Q: What does Stillinger-Weber (force field) give for Zn₅HgTe₆ (P31m, trigonal)?
A: The volume is 29.2 Å³ per atom.

Q: What does r²SCAN give for the Li₂Nb₂Se₃S (11-20) surface (P3m1, trigonal) (3.4 Å thick film)?
A: The surface energy is 1.00 J/m².

Q: What does r²SCAN give for Cu2TiSeTe2 (Cmc21)?
A: The volume is 21.6 Å³ per atom.

Q: What does TM give for Mg₃AuZn₈ (R3m, rhombohedral)?
A: The density of states within about 0.4 eV of the Fermi level is 0.250 states/eV per atom.

Task: estimate the HSE06+D3(BJ) result for a neutral antimony vacancy defect (v_{Sb}) (site 5 of 5) in BiSb₅Se₂Te₇ (P3m1, trigonal) (45-atom simulation cell) (remark: doubtful: the k-mesh, or the interpolation on it, may be too coarse).
Answer: calculated widest gap near the Fermi level 0.417 eV

Task: estimate the r²SCAN result for the neutral scandium self-interstitial (Scᵢ) in Sc₃Cu (Immm, orthorhombic) (36-atom simulation cell).
Answer: density of states within about 0.4 eV of the Fermi level 1.116 states/eV per atom

Q: What does PBEsol give for Cu₂HgSiS₄ (I-42m, tetragonal)?
A: The lattice constant a is 5.413 Å, the lattice constant c is 10.24 Å, the density is 5.356 g/cm³, the mean distance to the nearest neighbour is 2.233 Å and the shortest distance between two atoms is 2.155 Å.
As measured, Cu2HgSiS4 (orthorhombic, Pmn21) has a density of 5.2271 g/cm³ (X-ray density).

Q: What does HSE06 give for ZrNiCuAl (F-43m, cubic)?
A: The calculated band gap is 0.00 eV.

Task: estimate the r²SCAN+SOC result for mercury on the zinc site (Hg_{Zn}) (next to 8 Hf, 1 Pt and 5 Zn) in Hf₅PtZn₄ (P4/mmm, tetragonal) (1 out of 16).
Answer: density of states within about 0.4 eV of the Fermi level 0.532 states/eV per atom

Task: estimate the WC result for the (110) surface of anatase TiO2 (I41/amd) (6.7 Å film).
Answer: electron affinity 4.34 eV
In experiments on TiO2 (anatase, I41/amd), the electron affinity is 4.2 eV.

Q: What does vdW-DF3-opt2 give for the BaAg₂GaSn (100) surface (P4/nmm, tetragonal) (4.7 Å thick film)?
A: The density of states within about 0.2 eV of the Fermi level is 0.593 states/eV per atom.

Q: What does PBEsol give for the Rb₂RuI₆ (111) surface (Fm-3m, cubic) (12.7 Å thick film)?
A: The net magnetic moment is 0.22 μB per atom.

Task: estimate the HISS result for neutral gallium on the manganese site (Ga_{Mn}) in CuMn₄GaSe₈ (I-4m2, tetragonal) (28-atom simulation cell).
Answer: net spin moment of the cell 28 μB and largest spin moment on one atom 4.376 μB

Q: What does r²SCAN+SOC give for LaGa₄Al (Cmcm, orthorhombic) (remark: doubtful: it includes the strain energy of another functional's geometry)?
A: The formation energy is -0.36 eV per atom.

Q: What does HSE06 give for the Ca₂ZnGa₆ (110) surface (C2/m, monoclinic) (15.1 Å thick film)?
A: The density of states within about 0.2 eV of the Fermi level is 0.289 states/eV per atom.

Task: estimate the r²SCAN result for zirconium on the niobium site (Zr_{Nb}) (site 1 of 2) in Nb₃W₅Mo₈ (Cmmm, orthorhombic) (x_Zr = 11.1%).
Answer: lattice constant a 3.181 Å, lattice constant b 4.511 Å, lattice constant c 36.04 Å, mean distance from the doped site to its 8 nearest neighbours 2.819 Å and change in volume per atom 0.396 %

Q: What does LDA give for a film, in (100) orientation, of Sc₂Zn₂Sn (~10 Å thick, indexed on the ordered crystal's axes)?
A: The work function is 3.75 eV.

Task: estimate the r²SCAN result for the cubic CaF₂ (311) surface (8.2 Å thick film).
Answer: ionization potential 7.36 eV
Experiment gives CaF2 (Fm-3m) an ionisation energy of 11.96 eV (printed as work function, Fermi energy plus half the gap).

Q: What does EAM (force field) give for Co2PtNi2 (R-3m)?
A: The volume is 11.8 Å³ per atom.

Task: estimate the r²SCAN+SOC result for La₂Zn₅Sn (P2₁/m, monoclinic).
Answer: density of states within about 0.4 eV of the Fermi level 0.439 states/eV per atom

Task: estimate the HSE06 result for the (11-20) surface of In2GaP2As (P-3m1) (9.5 Å film).
Answer: work function 5.08 eV

Task: estimate the PBEsol result for TaMoN₂ (P-6m2, hexagonal).
Answer: elastic constant C33 831.6 GPa, elastic constant C44 290.2 GPa, Poisson's ratio (Hill average) 0.231, longitudinal speed of sound in a polycrystal 7.418 km/s, transverse speed of sound in a polycrystal 4.388 km/s and elastic Debye temperature 667.4 K

Q: What does r²SCANh give for CuAgMoTe4 (P222)?
A: The calculated band gap is 0.63 eV.

Q: What does r²SCAN+D4 give for Ba3Sr4 (I4/mmm)?
A: The density of states within about 0.2 eV of the Fermi level is 1.359 states/eV per atom.

Task: estimate the HSEsol result for a neutral interstitial hydrogen atom (Hᵢ) in Nb₅Pd₂ (I4/mmm, tetragonal) (35-atom simulation cell).
Answer: density of states within about 0.4 eV of the Fermi level 0.671 states/eV per atom

Q: What does PBEsol give for a neutral sulfur vacancy defect (v_{S}) in Ti₇As₂S₂ (Imm2, orthorhombic) (33 atoms per supercell, pure elements as reference)?
A: The formation energy is 4.88 eV.

Q: What does r²SCAN give for neutral titanium on the molybdenum site (Ti_{Mo}) in Ti₂MoBi (P4/mmm, tetragonal) (32 atoms per supercell, pure elements as reference)?
A: The formation energy is -0.16 eV.

Task: estimate the rMS-RPBEl result for neutral gold on the silver site (Au_{Ag}) in Au₃Ag₂In (Pmmn, orthorhombic) (24 atoms per supercell, pure elements as reference) (remark: doubtful: it includes the strain energy of another functional's geometry).
Answer: formation energy -0.05 eV

Task: estimate the LDA result for a neutral indium vacancy defect (v_{In}) in AgZnIn (P3m1, trigonal) (27 atoms per supercell, pure elements as reference) (remark: doubtful: it includes the strain energy of another functional's geometry).
Answer: formation energy 0.72 eV

Task: estimate the PBEsol result for nickel on the germanium site (Ni_{Ge}) in Cu2Sb-type MnAlGe (P4/nmm, tetragonal) (x_Ni = 12.5%).
Answer: lattice constant a 3.798 Å, lattice constant c 5.906 Å, mean distance from the doped site to its 9 nearest neighbours 2.468 Å and change in volume per atom -1.248 %

Task: estimate the PET-OMat-S (machine-learned potential) result for a neutral Al-on-Mg antisite in Mg3Y3PtCuAl (P3) (27-atom cell, from the pure elements).
Answer: formation energy -0.56 eV

Task: estimate the EAM (force field) result for WMo₉ (P4/mmm, tetragonal).
Answer: volume 15.7 Å³ per atom